Calculated properties

DFT-r2SCAN run on AuPtW [P4/nmm, No. 129], (101)-oriented surface, slab thickness = 8.1 Å finished: average nearest-neighbor distance = 2.673 Å, film thickness (nucleus to nucleus) = 6.630 Å, shortest nearest-neighbor distance = 2.564 Å
DFT-PBEsol run on PdVTe4, two-dimensional (2D) nanosheet (remark: doubtful) finished: E_vac − EF = 4.49 eV
DFT-PBEsol run on YNi4P2 [P42/mnm], (001) surface, 7.1 Å film finished: DOS within ~0.2 eV of EF = 0.929 states/eV per atom
r2SCAN+SOC run on ZrBaP2 [R-3m, No. 166], (11-20)-oriented surface, slab thickness = 9.8 Å finished: DOS within ~0.2 eV of EF = 0.186 states/eV per atom
DFT-HSE06 run on BiFr2F6, film, in (10-11) orientation,, ~8 Å thick, indexed on the ordered crystal's axes finished: E_vac − EF = 6.46 eV
DFT-HSE06 run on HfTiGe4 [C2/m], (110) surface, 5.9 Å film finished: E_vac − EF = 4.05 eV
r2SCAN+D3(BJ)-ATM run on Sc2As [P4/nmm], (001) surface, 14.8 Å film finished: surface energy σ = 1.31 J/m^2
DFT-r2SCAN run on Ti3TaSi2Ge2 [Pmm2, No. 25], neutral point defect V_Si (site 2 of 2), 32-atom simulation cell finished: DOS within ~0.4 eV of EF = 0.599 states/eV per atom
SCAN+rVV10 run on Pt2HfS3Se3 [Cm, No. 8] (remark: doubtful: it includes the strain energy of another functional's geometry) finished: E_form = -0.85 eV/atom
DFT-HSE06 run on HgCd5Se4Te2 [Cm, No. 8] finished: theoretical width of the largest electronic gap close to EF = 0.946 eV, theoretical gap between the highest occupied and lowest unoccupied levels = 0.946 eV
DFT-r2SCAN run on PtS [P42/m, No. 84], point defect Ir_Pt (site 1 of 3), 1/16 substitution finished: substitution energy E_sub = 1.44 eV
DFT-PBEsol run on Cu2SiSe3 [Imm2], (010) surface, 11.5 Å film finished: DOS within ~0.2 eV of EF = 0.082 states/eV per atom